Compound & Symmetry & Case & Method & Remark & Result \\
\hline
Br$_{7}$SSc$_{3}$ & P3m1, No. 156 & - & hybrid DFT (HSE06) & - & calculated 1L band gap 3.78 eV \\
RbSb2Po4 & P-1 & interstitial H, in the growth that favours it most & r2SCAN+rVV10 with HSE06 band edges & further charges may be stable & formation energy with the Fermi level at midgap 1.53 eV \\
Fe$_{0.25}$Ni$_{0.75}$CO$_{3}$ & R$\bar{3}$c, No. 167 & random solid solution & r2SCAN+U & - & formation energy per atom -1.5 eV per atom \\
minrecordite (C$_{2}$CaO$_{6}$Zn) & - & point defect $\mathrm{Nd_{Ca}}$ & r2SCAN with HSE06 band edges & 4f levels left out & (+1/-1) thermodynamic transition level above the valence band edge 5.06 eV; (+1/-1) thermodynamic transition level below the conduction band edge 1.12 eV \\